exchange reaction RuHCl$_{3}$(g) + BH$_{3}$(g) → RuH$_{2}$Cl$_{2}$(g) + BH$_{2}$Cl(g) by ωB97X-D3(BJ) (remark: a ground state's spin is unsure) -> length of the reacting Ru–Cl bond in the first reactant 2.16 Å, Mayer bond order of the reacting Ru-Cl bond in the first reactant 1.07, Hirshfeld charge q_Ru in reactant 1 0.44 e